Calculated properties

* Ag2 Cd2 Pt1 (Cm, No. 8): WC (remark: doubtful: it includes the strain energy of another functional's geometry) ΔHf -0.15 eV per atom
* TaSn2SSe5 (P3m1), Ga substituting for Sn (next to 6 Se), 1 in 8: r2SCAN+D3(BJ) lattice parameter a 3.667 Å, c-axis length 18.45 Å, ⟨d⟩ from the doped site to its 6 NNs 2.590 Å, ΔV_atom/V_atom -1.610 %